Crystal; Symmetry; Theory; Result
AgF3Na; #62; r2SCAN; "largest atomic magnetic moment 0.51 μB; saturation magnetisation μ_0M_s 0.00 T; E(lowest non-FM order) − E(FM) -43 meV per magnetic atom"
In6Pt3Rh2; #123; PBE; calculated band-gap energy 0.0 eV